Simulation summary

1. MnCoNi2 (Pmmm, #47), -0.8% (001) biaxial strain: PW91 (remark: not the ground state) net moment 1.35 μB per atom
2. Ce2TeI2, two-dimensional crystal: LDA net moment 0.39 μB per atom
3. rhombohedral BiFeO3 (R3c), +3.6% biaxial strain in the (0001) plane: PBEsol net moment 0.00 μB per atom [experiment: BiFeO3 (perovskite): saturation moment per atom 0.01 μB (in a saturating field, 5 K, weak ferromagnetism of canted antiferromagnet, epitaxial film, SQUID magnetometry)]
4. YFe2B2 (I4/mmm, #139), -4.5% (100) biaxial strain: r2SCAN net moment 0.38 μB per atom
5. β-FeB (Pnma), spins ferromagnetic: AM05 net moment 0.55 μB per atom [experiment: FeB (Pnma): saturation moment per atom 0.56 μB (extrapolated to 0 K)]
6. Fe2CoPt (Amm2, #38): AM05 net moment 1.87 μB per atom
7. Mn4Ni3Pd (Im-3m, #229), under an applied pressure of 12 GPa: PBE net moment 0.00 μB per atom
8. RuV3O8 (Cmmm), -1% uniaxial strain along [001]: PBEsol net moment 0.06 μB per atom
9. MgVHg6 (P-6m2, #187): PBEsol net moment 0.39 μB per atom
10. L21 Ni2MnGa: PBEsol net moment 1.01 μB per atom [experiment: saturation moment per atom 1.04 μB]
11. CrNiSe2 (P-3m1, #164), under an applied pressure of 2.5 GPa: PBEsol net moment 0.57 μB per atom
12. CdCuV2O7 (C2, #5): AM05 net moment 0.09 μB per atom
13. GaNi2Cu (Fm-3m, #225), fixed TiNi2Cu cell: PBEsol net moment 0.00 μB per atom
14. Tl2CrF5 (Cmcm, #63): PBE+U net moment 0.00 μB per atom
15. Fe2Co5Ni (P4/mmm): PBEsol net moment 1.67 μB per atom
16. Mn2Se3 (R-3, #148): HSE06 net moment 0.00 μB per atom
17. VPtTe4 (P2/m, #10): LAK net moment 0.30 μB per atom
18. LaMnZn2 (P4/mmm, #123), (001)-plane biaxial strain: -2.25%, cell clamped out of plane: r2SCAN net moment 0.88 μB per atom
19. Sr3ReCrO7 (I4mm, #107): r2SCAN net moment 0.00 μB per atom
20. TiVO4 (Pmn21), on the lattice of TiMnO4: HSE06 net moment 0.17 μB per atom
21. calcite-type TiBO3: AM05 net moment 0.20 μB per atom
22. Pb2CuWO6 (I4/m, #87), uniaxial strain ∥ [001]: +1%: PBEsol net moment 0.08 μB per atom
23. ordered K0.5Na0.5CrSe2 (C2/m, #12), ↑↓↑↓ spin stacking of (001) planes: PBEsol net moment 0.00 μB per atom
24. MnSe (R-3m, #166), under an applied pressure of 6 GPa: PBE net moment 0.00 μB per atom